C14 HfFe2 (P63/mmc) was studied in PET-OMat-S (machine-learned potential), where its E_f equals -0.30 eV/atom.
Within DFT (PBEsol), cubic PbHfO3 (Pm-3m) is found to have an E_f of -2.63 eV/atom.
Mg5Zn3S8 (No. 160) (P = 10 GPa) was studied in DFT (PBE), where its cell volume per atom equals 15.8 Å^3/atom.
PbTiO3 (No. 38) was studied in DFT (PBE), where its static relative permittivity equals 116.6. In the lab, PbTiO3 (tetragonal perovskite, P4mm) shows a static permittivity of 200 (298 K).